compound, space group, method, remark, net magnetization [μB per atom]
MoVW, "P3m1, #156", revTPSS, -, 0.00
As2Cu, "Pca2_1, #29", HSE06, -, 0.00
Cu3Pd2, "C2/m, #12", r2SCAN, -, 0.00
C4Si3, "Pbam, #55", r²SCAN+rVV10, -, 0.00
BaH6O6Sn2, "R-3, #148", r2SCAN, -, 0.00
Al16Cu12Li, "I-43m, #217", PBEsol, -, 0.00
Cs2Ir2PtTe6, "P-31m, #162", r²SCAN+rVV10, -, 0.00
Cu3Na5O12Ti4, "C2/m, #12", r²SCAN+U, -, 0.00
AsS4Tl3, "I-43m, #217", r²SCAN+rVV10, -, 0.00
TlSn2Br5, Pna21, r²SCAN+rVV10, -, 0.00
MoNTc, "P4/nmm, #129", PBEsol, -, 0.00
Ca4GeTe5, "R-3m, #166", r²SCAN+rVV10, -, 0.00
C7MoSc5Tc, "Amm2, #38", r2SCAN, -, 0.00
BiLu3Mo2O12, "P2/c, #13", r²SCAN+U, -, 0.00
ErPt9Ti2, "P4/mmm, #123", r2SCAN, 4f moments left out, 0.00
As3O6Sb, "P2_13, #198", HSE06, -, 0.00
zinc-blende AlP, F-43m, r2SCAN, -, 0.00
Mg2N2Ta, "P6_3/mmc, #194", r²SCAN+rVV10, -, 0.00
Pd5SiZr, "P4/mmm, #123", r2SCAN, -, 0.00
AlC4PSi2, "I-42m, #121", HSE06, -, 0.00
Bi2Co3CuSnZr3, "Imm2, #44", r²SCAN+rVV10, -, 0.00
NaAu3Ga4S8, C2, r²SCANh, -, 0.00
Ta5NiGa3, P63/mcm, r2SCAN, the magnetic order is undecided, 0.00
W15O37N3, C2/m, r2SCAN, the magnetic order is undecided, 0.04